DFT results

formula & space group & system & theory & remark & result \\
\hline
cubic ruthenium (Ru) & Fm3̄m & [221] tensile deformation with full transverse and shear relaxation & DFT (r2SCAN) & past the first instability in r2SCAN & lateral strain in the [11̄0] direction at 5% elongation -0.2 %; lateral strain in the [11̄0] direction at 7.5% elongation -0.3 %; lateral strain in the [11̄0] direction at 10% elongation -0.6 %; lateral strain in the [11̄0] direction at 12.5% elongation -0.7 %; lateral strain in the [11̄0] direction at 15% elongation -0.8 %; lateral strain in the [11̄0] direction at 16.2% elongation -0.9 % \\
amorphous-phase TiO₂ & - & reaction Ti-O + H2S → Ti-SH + H-O of one molecule with one Ti-O bond, single typical site: bond length 2.17 Å, Ti under attack with 6 O neighbors, departing O with 3 Ti neighbors and angles to the bond of 102° and 112° & r2SCAN+rVV10 & barely checked against measurements; a learned potential made the glass; other bonds change too; probably about 0.2 eV too low, to judge by coupled cluster on molecules; the search is unsure in glasses with a metal; the attacked bond doesn't fully break; includes a lasting rearrangement of the glass & energy of the activated complex relative to the free gas and the bare glass 3.70 eV \\